## Y2IrNi (1 1 0) in No. 38, 8.4-Å-thick slab
r2SCAN+rVV10 results
E_surf: 1.47 J m-2

## Fe4RhPd4 (1 0 0) in No. 139, 7.9-Å-thick slab
PBEsol results
E_surf: 2.14 J m-2

## Mg6RhBi2 (10-10) in No. 189, 7.0-Å-thick slab
HSE06 results
remark: doubtful: it includes the strain energy of another functional's geometry
E_surf: 0.48 J m-2

## ScPd4Au3 in I4/mmm, (100) surface, 4.1 Å film
PBEsol results
E_surf: 1.62 J m-2